Calculated properties

According to r²SCAN, YScTa2Ir4SbP3 in Pm has a me* of 0.27 m_0.

According to r²SCAN, Ba3PbMg2F12 in Amm2, orthorhombic has a me* of 1.67 m_0.